Computed values

K₄Ag₃AuZr₂S₈ (C2) was studied in PBEsol, where its mixing enthalpy with respect to C222 K₂Ag₂ZrS₄ and C222 K₂Au₂ZrS₄ equals 0.350 meV atom⁻¹.